Computed values

Compound; Space group; System; Theory; Remark; Change in fault energy per 1% of sites, estimated for a dilute random solid solution [mJ/m²]
Cu; Fm-3m; Os on Cu's site at the coherent twin boundary on (111); r2SCAN meta-GGA; this method missed its lab check; 1.3
Au; Fm-3m; V on Au's site at the intrinsic stacking fault on (111); r2SCAN meta-GGA; "this method missed its lab check; an electronic state is unsure"; 3.3
Rh; Fm-3m, cubic; Mo replacing Rh at the coherent twin interface with (111) twin plane; r2SCAN meta-GGA; this method missed its lab check; -8.3
Al; Fm-3m, cubic; As replacing Al at the coherent twin interface with (111) twin plane; r2SCAN (VASP); this method missed its lab check; -4.1
Ru; P63/mmc; Rh on Ru's site at the I2 stacking fault on (0001); r2SCAN meta-GGA; this method missed its lab check; -7.0
Ag; Fm-3m; Cr on Ag's site at the coherent twin boundary on (111); r2SCAN meta-GGA; this method missed its lab check; 0.2
Ir; Fm-3m; Ag on Ir's site at the intrinsic stacking fault on (111); r2SCAN meta-GGA; this method missed its lab check; -13.7
Ti; P63/mmc, hexagonal; Pt_Ti at the (0001) I2 stacking fault; r2SCAN meta-GGA; "this method missed its lab check; this method probably overstates the magnetism"; -22.3